First-principles data

With r2SCAN meta-GGA, we obtain for a (30-31)-oriented surface of CaCu5-type YCo5 a γ_surf of 2.03 J m-2.
Calculations on a (11-21)-oriented surface of SrAu4Zn6 in P-6m2 with r2SCAN meta-GGA yield a γ_surf of 0.93 J m-2.
With r2SCAN meta-GGA, we obtain for a (011)-oriented surface of SrNb6O16 in Amm2 (remark: may be polar) a γ_surf of 0.89 J m-2.
With r2SCAN meta-GGA, we obtain for a (100)-oriented surface of GdTb(PO4)2 in I-4m2 a γ_surf of 0.75 J m-2.
With r2SCAN meta-GGA, we obtain for a (101)-oriented surface of ScFe3Si2 in Pmmn a γ_surf of 2.23 J m-2.
With r2SCAN meta-GGA, we obtain for the (110) surface of B2 ZrCo in Pm-3m a γ_surf of 2.00 J m-2.
With r2SCAN meta-GGA, we obtain for a (211)-oriented surface of MgZr2Ga2 in P4/mbm a γ_surf of 1.75 J m-2.
Calculations on a (210)-oriented surface of Ti3Sn in Pm-3n with r2SCAN meta-GGA yield a γ_surf of 1.74 J m-2.
With r2SCAN meta-GGA, we obtain for a (021)-oriented surface of CaUPt2Ge2 in Pmn21 a γ_surf of 1.24 J m-2.
With r2SCAN meta-GGA, we obtain for a (110)-oriented surface of Ag2MnSiSe4 in Pmn21 a γ_surf of 0.24 J m-2.
With r2SCAN+rVV10, we obtain for a (100)-oriented surface of In2PbTe in I-42d (remark: perhaps lowered by a distortion) a γ_surf of 0.45 J m-2.
With r2SCAN meta-GGA, we obtain for a (102)-oriented surface of beta-manganese monoboride a γ_surf of 2.91 J m-2.
Calculations on a (211)-oriented surface of Ti6TlBi in Pm-3 with r2SCAN meta-GGA yield a γ_surf of 1.56 J m-2.
Calculations on a (11-20)-oriented surface of Co2Al in P-3m1 with r2SCAN meta-GGA yield a γ_surf of 2.26 J m-2.
With r2SCAN meta-GGA, we obtain for a (102)-oriented surface of Zr2Zn in I4/mmm a γ_surf of 1.83 J m-2.
With r2SCAN meta-GGA, we obtain for a (111)-oriented surface of Sr2CaSn5 in Cmcm a γ_surf of 0.49 J m-2.
Calculations on a (210)-oriented surface of Ag2B2Te3Se in C2 with r2SCAN meta-GGA yield a γ_surf of 0.26 J m-2.
With r2SCAN+rVV10, we obtain for a (111)-oriented surface of TbScTe in P4/nmm a γ_surf of 1.11 J m-2.
Calculations on a (10-10)-oriented surface of Ag2GaAlO4 in P-3m1 with r2SCAN meta-GGA yield a γ_surf of 0.90 J m-2.
Calculations on a (10-17)-oriented surface of HfZr2C in R-3m with r2SCAN meta-GGA yield a γ_surf of 1.77 J m-2.
Calculations on the (10-11) surface of GdRu3B2 in P6/mmm with r2SCAN meta-GGA yield a γ_surf of 2.31 J m-2.
Calculations on a (221)-oriented surface of Rb3BiO3 in P213 with r2SCAN meta-GGA (remark: may be polar) yield a γ_surf of 0.33 J m-2.
With r2SCAN+rVV10, we obtain for the (11-21) surface of InAlS3 in P61 (remark: may be polar) a γ_surf of 0.69 J m-2.
Calculations on a (321)-oriented surface of SrLa2Se4 in I-42d with r2SCAN+rVV10 yield a γ_surf of 0.80 J m-2.
With r2SCAN+rVV10, we obtain for a (130)-oriented surface of Tl3AlCl6 in Cmc21 a γ_surf of 0.15 J m-2.
Calculations on the (010) surface of Ca3Au in Pnma with r2SCAN+rVV10 yield a γ_surf of 0.61 J m-2.
Calculations on a (100)-oriented surface of Na2InAlTe4 in I-4 with r2SCAN meta-GGA yield a γ_surf of 0.36 J m-2.
Calculations on a (310)-oriented surface of Ac3Zn2Si4 in C2/m with r2SCAN+rVV10 yield a γ_surf of 1.13 J m-2.
Calculations on a (10-11)-oriented surface of Nb2PdAl3 in P63/mmc with r2SCAN meta-GGA yield a γ_surf of 2.33 J m-2.
Calculations on a (105)-oriented surface of Pb2OSe in P4/nmm with r2SCAN meta-GGA (remark: perhaps lowered by a distortion) yield a γ_surf of 0.10 J m-2.
With r2SCAN+rVV10, we obtain for a (10-12)-oriented surface of Li2ZnS2 in P3m1 a γ_surf of 0.52 J m-2.
Calculations on a (011)-oriented surface of PrAgZn in Imm2 with r2SCAN meta-GGA yield a γ_surf of 0.87 J m-2.